{"formula": "Ge (germanium)", "case": "As-vacancy complex (AsGe–VGe), at the measured lattice, charge 0, spin 1/2, about Cs symmetry, nucleus: Ge with 4 Ge at 2.44 to 2.47 Å, 4.19 Å from the atom with the most spin, mean of 2 alike", "xc": "HSE06", "remark": "probably depends on the cell's size; sensitive to the k-mesh; rough, as it's sensitive to the k-mesh; the isotropic part lacks core polarization", "principal ⁷³Ge hyperfine value (smallest in size) [MHz]": -4.05, "principal ⁷³Ge hyperfine value (middle in size) [MHz]": -4.31, "principal ⁷³Ge hyperfine value (largest in size) [MHz]": -11.6}
{"formula": "β-gallium oxide", "sg": "C2/m, #12", "case": "Fe incorporated on the Ga sublattice neighboring Ge incorporated on the Ga sublattice (FeGa–GeGa), charge 0, spin 2, on the Ga site with 4 O at a mean 1.84 Å and the Ga site with 6 O at a mean 2.00 Å, about C1 symmetry, nucleus: Ge with 4 O at 1.73 to 1.78 Å, part of the defect, 3.32 Å from the atom with the most spin", "xc": "HSE06", "remark": "the isotropic part lacks core polarization", "principal ⁷³Ge hyperfine value (smallest in size) [MHz]": -0.22, "principal ⁷³Ge hyperfine value (middle in size) [MHz]": -0.35, "principal ⁷³Ge hyperfine value (largest in size) [MHz]": -0.44}